DFT results

| Formula | Space group | Case | Functional | Conduction band minimum below the vacuum level [eV] |
|---|---|---|---|---|
| LaZnAsO | R-3m | (0001) surface, ending in Zn over As, from the bulk band edges | HSE06 | 3.04 |
| OsY₆I₁₀ | P1̄, no. 2 | (001) facet, I termination above I and I, from the bulk band edges | r²SCAN+rVV10 | 3.93 |
| (001) Na$_2$Li$_2$B$_2$O$_5$ surface | Cmcm | terminated by a half-occupied layer of NaO over B, from the bulk band edges | HSE06 | -0.62 |
| (112) MgBeSn$_2$P$_4$ surface | I$\bar{4}$ | terminated by P (out of 3 P) over P, from the bulk band edges | HSE06 | 3.87 |